Computed values

Crystal; Space group; System; Functional; Remark; Result
monoclinic ZrO2(010) between TiN(001) electrodes with 5.5 more O per nm²; -; model's 2 O atoms bonded to two Ti and two Zr in the monoclinic ZrO2(010) in a stack; PBEsol on r²SCAN geometries; "atoms' shifts narrowly missed their lab check; one small model of the interface; the shift's zero is unsure by a few tenths of an eV"; "mean initial-state O 1s binding-energy shift (relative to the mean line 3 to 5.5 Å from the metal in the monoclinic ZrO2(010)) 0.14 eV; lowest initial-state O 1s binding-energy shift (relative to the mean line 3 to 5.5 Å from the metal in the monoclinic ZrO2(010)) 0.03 eV; highest initial-state O 1s binding-energy shift (relative to the mean line 3 to 5.5 Å from the metal in the monoclinic ZrO2(010)) 0.24 eV"
HfO2; P21/c; baddeleyite structure, axes a < b < c, β = 100°, in biaxial tension in (001), equal strains in the plane, free along its normal; HSE06 on r²SCAN geometries; not checked against measurements; ideal biaxial strength (estimated at r2SCAN's peak strain) 18.2 GPa
aluminum replacing hafnium paired with a vacancy of oxygen at the 180-degree domain wall on (010) in polar orthorhombic (Pca21) HfO₂; -; DW with no tetragonal-mode reversal or polar-layer shift, charge state +1, complex at (0, 0, 0) and (0.25, -0.25, 0.25) of the nonpolar parent, 3-coordinate O site, 53 Å² of DW per complex; r²SCAN on r²SCAN+rVV10 geometries; "not checked against measurements; the defect partly reverses its neighbours; the wall slides freely from some places; uncorrected for its images' field, which can attract the wall"; binding energy to the wall (positive if they attract) 0.401 eV
Mo; Im-3m; uniaxial tension along [111] superimposed on a constant hydrostatic pressure of 8 GPa, other stress components relaxed, stress and strain relative to the hydrostatic state; r²SCAN; -; "volume change (at 1% tensile strain) 0.3 %; volume change (at 2.5% tensile strain) 0.9 %; volume change (at 5% tensile strain) 1.7 %; volume change (at 7.5% tensile strain) 2.6 %; volume change (at 10% tensile strain) 3.4 %; volume change (at 12.5% tensile strain) 4.3 %"
*CH₃NH₂ → *CH₃NH + *H on the Ni/Si-terminated NiSi(111) facet; -; -; RPBE//rev-vdW-DF2; -; "activation barrier from the adsorbed reactant 0.83 eV; energy of the transition state relative to the gas-phase reactant -0.03 eV"
amorphous-phase In₂O₃; -; "O atom (bonded to 4 In; 3.88 Å from the defect) (the lower in shift of 2 such) at interstitial H (charge -1; as a hydroxyl; nearest metals In at 2.6 Å, In at 2.7 Å, In at 2.8 Å, In at 2.9 Å and In at 3.0 Å)"; r²SCAN; "not checked against measurements; a learned potential made the glass; metals trap two of the electrons, and in HSE06 such forms are almost never as stable as charge +1; includes a lasting rearrangement of the glass; without the cell's charged background, about 0.2 eV higher per unit of positive charge; with the core hole its sign may differ"; "initial-state O 1s binding-energy shift (relative to its element's mean in the defect-free film) -0.05 eV; initial-state O 1s binding-energy shift (relative to the same atom without the defect) -0.19 eV"
Me-amd adsorbed on Si-terminated CoSi2(111); -; Me-amd: N,N'-dimethylacetamidinate; rev-vdW-DF2; -; "net Bader charge on the adsorbate -0.65 e; work function change on adsorption (one adsorbate per 1.12 nm²) -1.36 eV; highest harmonic wavenumber of the adsorbate 3086 cm-1"
SiH3(NMe2) adsorbed on Si0.5Ge0.5(100)-(2×1), with one H on each dimer atom; -; molecular adsorbate, areal density 0.82 nm⁻²; RPBE-D3//r²SCAN+rVV10; "not checked against measurements; one random arrangement of the alloy"; adsorption energy (negative if bound) -0.34 eV
the gas-phase dissociative electron attachment e⁻ + AlBr → Al⁻ + Br; -; -; ωB97M-V//ωB97X-D3(BJ); not checked against measurements; thermochemical threshold energy at 0 K 4.21 eV
OH-terminated SiO₂(101) (α-cristobalite, single silanols, 4.9 OH nm⁻²); -; "etch step (*O)SiF3 + CH3F(g) → *OCH3 + SiF4(g) (CH3F breaking the last Si-O back bond; once the site has reacted with 2 HF), 1.63 nm² surface cell"; rev-vdW-DF2//r²SCAN+rVV10; "r2SCAN+rVV10 missed its lab check on barriers; a higher saddle may lie on the way; the saddle covers only a later part of the step"; "activation barrier (from the adsorbed state) 2.49 eV; transition-state energy (relative to the separated reactants) 2.15 eV"
gas-phase reaction Hf(N(CH3)2)3Cp + HOSiH2OSiH2OH → Hf(OSiH2OSiH2OH)(N(CH3)2)2Cp + HN(CH3)2; -; "second reactant: a molecular model of a pair of neighbouring silanols; surface modeled: silica"; r²SCAN-D4//ωB97X-D3(BJ); not checked against measurements; reaction enthalpy at 298 K -129.1 kJ/mol
wurtzite AlN; P63mc; P on Al's site, charge +2, atom: Al with 4 N at 1.86 to 2.01 Å, 3.1 Å from the defect; PBEsol ΔSCF on r²SCAN geometries; such values missed their lab check, which had only other elements; core-level Al 2p binding-energy shift (relative to the perfect crystal) 1.20 eV
*CH₃CH(CH₃)NC(CH₃)N → *CH₃C(CH₃)NC(CH₃)N + *H on the Co/Si-terminated CoSi(100) facet; -; -; r²SCAN+rVV10//rev-vdW-DF2; "not checked against measurements; the energy of spin polarization is rev-vdW-DF2's; the slab's lower magnetic state isn't used"; reaction energy (each species adsorbed separately) 0.54 eV
amorphous In-Ga-Zn-O (In:Ga:Zn = 3:1:2); -; "In atom (bonded to 5 O; to 6 O without the defect; 2.51 Å from the defect) at an O vacancy (charge +2; the missing O was bonded to 2 In and 2 Zn; nearest metals Zn at 2.1 Å, In at 2.4 Å, In at 2.5 Å, Zn at 2.5 Å and In at 3.2 Å)"; LAK on r²SCAN geometries; "such values missed their lab check, which had only other elements; a learned potential made the glass; the sign means little, as η is near 1"; quadrupole coupling C_Q of ¹¹⁵In -241 MHz
reaction of Si(OH)₃-OH with H₂SO₄ in water that breaks the Si-O bond; -; 3 extra explicit H2O, [preassociated etchant] = 1 M, associative mechanism; r²SCAN-D4/SMD//B3LYP-D4; this method missed its lab check; "Gibbs energy of the reactant complex relative to the separated reactants (25 °C) 9.3 kJ/mol; Gibbs energy of the first transition state relative to the separated reactants (Si-O forms and 2 H transfers, 25 °C) 46.6 kJ/mol; Gibbs energy of the first intermediate relative to the separated reactants (adduct, 25 °C) 41.0 kJ/mol; Gibbs energy of the second intermediate relative to the separated reactants (adduct, 25 °C) 42.3 kJ/mol; Gibbs energy of the second transition state relative to the separated reactants (Si-O breaks, 25 °C) 46.3 kJ/mol; Gibbs energy of the product complex relative to the separated reactants (25 °C) 16.8 kJ/mol"
aqueous half-reaction [MoF4(H2O)2] + e⁻ ⇌ [MoF4(H2O)2]⁻; -; -; PBE0-D3(BJ)/SMD//B3LYP-D4 with 12 explicit outer waters; the method's mean absolute error on like measurements is 0.19 V; standard reduction potential vs SHE -0.07 V